Calculated properties

K2Ag3I5 (space group #156); r²SCAN+rVV10; ρ: 4.54 g/cm³; cohesive energy Ec: 2.63 eV per atom
CrB-type TaB; PBE; ρ: 14.02 g/cm³; cohesive energy Ec: 8.01 eV per atom; N(EF): 0.22 per eV per atom [measured: density 14 g/cm³ (ceramic, listed as bulk density)]
FeMoO4 (space group #2); r²SCAN+U; ρ: 5.46 g/cm³; E_compound − E_competing phases: 38 meV per atom [measured: FeMoO4 (β (MnMoO4 type, monoclinic), C2/m): density 4.368 g/cm³ (X-ray density)]
Na4P2Se6 (space group #64); r²SCAN; ρ: 3.30 g/cm³; E_compound − E_competing phases: -31 meV per atom; cohesive energy Ec: 3.04 eV per atom
PbTaO4 (space group P2/c); r²SCAN+rVV10; ρ: 9.37 g/cm³; E_compound − E_competing phases: 80 meV per atom; cohesive energy Ec: 6.09 eV per atom
K4PdSn4 (space group #86); PBE; ρ: 3.61 g/cm³; E_compound − E_competing phases: 9 meV per atom; cohesive energy Ec: 2.53 eV per atom
Li5Hf2B2 (space group P-6m2); PBE; ρ: 4.35 g/cm³; E_compound − E_competing phases: 72 meV per atom; cohesive energy Ec: 3.97 eV per atom; N(EF): 0.56 per eV per atom
ZrCoH3 (space group Cmcm); r²SCAN+rVV10; ρ: 6.42 g/cm³; E_compound − E_competing phases: -65 meV per atom; cohesive energy Ec: 4.06 eV per atom; N(EF): 0.21 per eV per atom [measured: density 6.5 g/cm³]
Fe2OBr4 (space group #12); r²SCAN+U+rVV10; ρ: 4.07 g/cm³
Hg3MoO4 (space group C2/m); r²SCAN+D4; ρ: 8.37 g/cm³; E_compound − E_competing phases: 43 meV per atom
Mo2ZnN (space group P-6m2); r²SCAN; ρ: 8.92 g/cm³; cohesive energy Ec: 4.58 eV per atom; N(EF): 0.62 per eV per atom
Na3Cd2IrO6 (space group C2/m); r²SCAN; ρ: 6.53 g/cm³; E_compound − E_competing phases: -71 meV per atom; cohesive energy Ec: 3.84 eV per atom